Q: What does r2SCAN+rVV10 shifted to the HSE06 gap give for CdI2-type magnesium iodide?
A: The refractive index at 589 nm (across c) is 2.15 and the refractive index at 589 nm (along c) is 2.11.

Task: estimate the r2SCAN result for K3PaSi2O8 (space group P-3m1).
Answer: electrons per atom (filled shells, Si 3p) 0.9, band centre from the valence band top (filled shells, Si 3p) -3.82 eV, electrons per atom (filled shells, O 2p) 5.0 and band centre from the valence band top (filled shells, O 2p) -2.49 eV

Task: estimate the r2SCAN result for Al3Ga2La (space group C2/m).
Answer: resistivity times mean free path along worst axis 43.2 ×10⁻¹⁶ Ω m²

Q: What does r2SCAN give for SnCu4La2Ge3 (space group P-4m2)?
A: The resistivity times mean free path along worst axis is 26.0 ×10⁻¹⁶ Ω m².